LiSbS (010) surface (space group #11), 19.6 Å film
functional: PET-MAD-S 1.6 (machine-learned potential)
remark: doubtful: the cells may differ in a second way, such as a distortion that only some of them made, so their differences needn't come from the stated change
surface energy σ: 0.37 J m⁻²

SrAu2P (space group I-4m2), (100) surface, 6.5 Å film
functional: hybrid DFT (HSE06)
remark: doubtful: it includes the strain energy of another functional's geometry
surface energy σ: 0.76 J m⁻²

AlZnMg3 (110) surface (space group #12), 16.7 Å film
functional: HISS
remark: doubtful: it includes the strain energy of another functional's geometry
surface energy σ: 0.69 J m⁻²

Cu2AgPt (11-20) surface (space group #166), 4.1 Å film
functional: DFT (r2SCAN)
surface energy σ: 1.67 J m⁻²

V5MoMn4 (space group P4/mmm), (110) surface, 8.1 Å film
functional: HISS
remark: doubtful: it includes the strain energy of another functional's geometry
surface energy σ: 3.73 J m⁻²

Sn2CaS5 (110) surface (space group #2), 7.7 Å film
functional: hybrid DFT (HSE06)
surface energy σ: 0.19 J m⁻²

Cu2CeSi2 (100) surface (space group #139), 8.1 Å film
functional: DFT (PBEsol)
surface energy σ: 1.86 J m⁻²

PtMgLiSb (110) surface (space group #216), 4.6 Å film
functional: r2SCAN+rVV10
remark: doubtful: it includes the strain energy of another functional's geometry
surface energy σ: 0.81 J m⁻²